DFT-r2SCAN predicts that tetragonal Zn4LaMg2 (I4/mmm, no. 139) has a lattice constant a of 6.967 Å, a lattice constant c of 5.580 Å, a density of 5.505 g/cm³ and a mean distance to the nearest neighbour of 2.726 Å. DFT-PBEsol predicts that monoclinic SnHgAg2S3Se (Cm, no. 8) (under uniaxial strain of +1% in the [010] direction) has an energy relative to the unstrained cell of 0.319 meV/atom and a uniaxial stress, positive in tension of 0.408 GPa. LAK gives trigonal Cd2CaO3 (P-3m1, no. 164) a calculated smallest direct gap of 1.555 eV. DFT-PBEsol predicts that tetragonal NiZnNbTa (P4mm, no. 99) has a density of states within about 0.2 eV of the Fermi level of 0.849 states/eV per atom, a mean Fermi velocity of 3.352 10⁵ m/s, a shear modulus (Hill average) of 43.12 GPa, a Young's modulus (Hill average) of 119.9 GPa, an elastic constant C11 of 233.4 GPa and an elastic constant C12 of 161.2 GPa.